Computed values

GGA-PBEsol gives Li2BeSiO4 (space group C2221) (-1.5% biaxial strain in the (001) plane) a longest distance from Si to its first shell of neighbours of 1.646 Å and a strain normal to the (001) plane of 1.278 %.

DFT-LDA predicts that ordered Zr0.5Ti0.5Si0.5Ge0.5 (space group Pm, monoclinic) (pressurized to 3 GPa) has a longest distance from Si to its first shell of neighbours of 2.886 Å and a change in volume of -1.889 %.